compound, symmetry, case, theory, calculated band gap Eg [eV]
AuCu5Sn6 (11-20), #148, thickness t = 7.2 Å, r2SCAN, 0.00
Pb2SnSeTe2 (11-20), #156, thickness t = 8.9 Å, PBEsol, 0.72